* e + B(OH)₂ → OH + B(OH)+ + 2e (dissociative ionization, gas phase): B2GP-PLYP-D3(BJ)//ωB97X-D3(BJ) (remark: not checked against measurements) thermochemical threshold Eth(0 K) 13.78 eV
* gas-phase DEA channel InF₃(thf) + e⁻ → InF₂(thf)⁻ (weakly bound fragment complex) + F, thf: tetrahydrofuran: PBE0-D3(BJ)//ωB97X-D3(BJ) (remark: not checked against measurements) thermochemical threshold Eth(0 K) 1.97 eV
* gas-phase dissociative electron attachment e⁻ + ZnEt(OSiH3) → Zn(OSiH3) + C2H5⁻: ωB97M-V//ωB97X-D3(BJ) (remark: not checked against measurements) thermochemical threshold Eth(0 K) 3.27 eV
* dissociative electron attachment to gas-phase FeO₂ yielding FeO⁻ + O: r²SCAN-D4//ωB97X-D3(BJ) (remark: not checked against measurements; a ground state's spin is unsure) thermochemical threshold Eth(0 K) 3.22 eV
* gas-phase dissociative electron attachment e⁻ + TiCpBr → TiCp + Br⁻: B2GP-PLYP-D3(BJ)//ωB97X-D3(BJ) (remark: not checked against measurements; a ground state's spin is unsure) thermochemical threshold Eth(0 K) 1.67 eV
* the gas-phase dissociative ionization e⁻ + TaCl4(NHtBu) → TaCl3(NHtBu) + Cl⁺ + 2 e⁻: PBE0-D3(BJ)//ωB97X-D3(BJ) (remark: not checked against measurements) thermochemical threshold Eth(0 K) 16.70 eV
* electron-attachment-induced cleavage of vapor-phase CFClI into neutral CFCl and the atomic iodine anion: ωB97M-V//ωB97X-D3(BJ) (remark: not checked against measurements) thermochemical threshold Eth(0 K) -1.82 eV
* gas-phase dissociative ionization e⁻ + SbCl2(SMe) → SbCl(SMe) + Cl⁺ + 2 e⁻: CCSD(T)//ωB97X-D3(BJ) (remark: not checked against measurements) thermochemical threshold Eth(0 K) 16.28 eV